First-principles data

Formula; System; Theory; Remark; Axial hyperfine parameter b of ⁹¹Zr (defined by A∥ = a + 2b) [MHz]
m-O2Zr; niobium–hydrogen complex (Nb_Zr–H_i), charge +1, spin 1/2, about C1 symmetry, nucleus: Zr with 7 O at 2.05 to 2.26 Å, 3.41 Å from the atom with the most spin; hybrid DFT (HSE06); "hardly checked against measurements for such a metal; the isotropic part lacks core polarization"; 0.50